- CuI [P-3m1, no. 164], point defect Br_{I}, 1/18 substitution: B3LYP calculated widest gap near the Fermi level 3.320 eV, calculated gap between filled and empty levels 3.320 eV; vs expt.: undoped CuI (F-43m): band gap = 3.1 eV (approximate value)
- Ge4NiPt3Ti4 [P-4m2, no. 115]: HSE06 calculated widest gap near the Fermi level 1.062 eV, calculated gap between filled and empty levels 1.062 eV
- PPdS [Pbcn, no. 60], point defect Se_{S}, 1/16 substitution: r2SCAN+rVV10+SOC calculated widest gap near the Fermi level 0.984 eV, calculated gap between filled and empty levels 0.984 eV; vs expt.: undoped PPdS (Pbcn): band gap = 1.4 eV (single crystal, 300 to 450 K, thermal gap, twice the activation energy, resistivity vs temperature)
- ordered Mg0.5Zn0.5Se [Cm, no. 8], point defect O_{i}^{0}, 24-atom simulation cell: HSE06 calculated widest gap near the Fermi level 2.875 eV, calculated gap between filled and empty levels 2.875 eV
- PtS3TeZr [P3m1, no. 156], point defect S_{Te}^{0}, 24-atom simulation cell: optB86b-vdW calculated widest gap near the Fermi level 0.215 eV, calculated gap between filled and empty levels 0.215 eV
- CdNa2O4Sn [P2/m, no. 10], point defect Na_{Sn}^{0}, 32-atom simulation cell: r2SCAN calculated widest gap near the Fermi level 2.132 eV, calculated gap between filled and empty levels 0.000 eV
- SiO2 [P6322], Mg substituting for Si, 1 in 12: HSE06 calculated widest gap near the Fermi level 5.724 eV, calculated gap between filled and empty levels 0.778 eV, net spin moment of the cell 2 μB, largest spin moment on one atom 0.447 μB; vs expt.: undoped SiO2 (quartz, P3121): band gap = 9.0 eV (approximate)
- rhombohedral Al4C3, point defect Sb_{C} (5-fold site), 1/27 substitution: HSE06 calculated widest gap near the Fermi level 1.381 eV, calculated gap between filled and empty levels 0.000 eV; vs expt.: undoped Al4C3 (R-3m): band gap = 3.0 eV (approximate value)
- C12Mg7Re [P1, no. 1], intermediate defect pair: MS1 calculated widest gap near the Fermi level 0.291 eV, calculated gap between filled and empty levels 0.000 eV
- GeP, atomically thin sheet: HSE06 calculated widest gap near the Fermi level 2.140 eV, calculated gap between filled and empty levels 2.140 eV
- Mg2InSbN4 [Pmn21]: HSE06 calculated widest gap near the Fermi level 2.263 eV, calculated gap between filled and empty levels 2.263 eV
- thortveitite-type In2O7Si2, point defect As_{O} (site 3 of 3), 1/28 substitution: HISS calculated widest gap near the Fermi level 2.601 eV, calculated gap between filled and empty levels 2.601 eV, net spin moment of the cell 1 μB, largest spin moment on one atom 0.365 μB